DFT results

wurtzite ZnO [P63mc], interstitial N, charge 0, Cs symmetry / RPBE at r2SCAN's lattice / bond length N-O (at the defect) 1.373 Å
bixbyite In2O3 [Ia-3], interstitial N, charge 0, C1 symmetry / r2SCAN / bond length N-O (at the defect) 1.353 Å / net spin moment 1 μB
monoclinic HfO2 [P21/c], N_O–Sr_Hf center, defect charge -1, O site with CN = 3, C1 point symmetry / r2SCAN / bond length N-O (at the defect) 1.542 Å / net spin moment 0 μB
sapphire (Al2O3), N_i defect, defect charge -1, C1 point symmetry / HSE06 at r2SCAN's lattice / bond length N-O (at the defect) 1.469 Å